## Cl/Si(100)-(2×1) (1 Cl per dimer atom, then Cl → F at 6.8 nm⁻²), recoil ejection of F from the surface, kick along the outward normal to the F atom, which has 1 F-Si bond to the surface and is outermost, 1.18 nm² cell at 0 K
PBEsol on r2SCAN geometries results
remark: the same calculation in r2SCAN missed its lab check on differences between elements' cohesive energies
rigid dissociation energy for loss of neutral F (no atoms relaxed): 6.09 eV